| formula | symmetry | theory | mean imaginary dielectric constant ε₂ due to interband transitions at wavelengths of 800 to 2500 nm |
|---|---|---|---|
| tetragonal Mn3Ni | P4/mmm, tetragonal | r2SCAN | 23 |